First-principles data

| crystal | system | method | mean lattice thermal conductivity in r2SCAN with dispersion forces at 300 K [W/(m K)] | lattice thermal conductivity in its worst direction at 300 K by the Boltzmann equation in r2SCAN [W/(m K)] | ratio of the best direction's lattice thermal conductivity to the worst's at 300 K by the Boltzmann equation in r2SCAN | mean width of the phonons, as a share of their frequency, at 300 K by the Boltzmann equation in r2SCAN [%] | share of the lattice thermal conductivity that is tunnelling between modes at 300 K by the Boltzmann equation in r2SCAN [%] |
|---|---|---|---|---|---|---|---|
| chalcopyrite As2BeGe | temperature: 300 | Boltzmann equation in r2SCAN+rVV10 | 47.0 | 45.99 | 1.03 | 0.20 | 0.00 |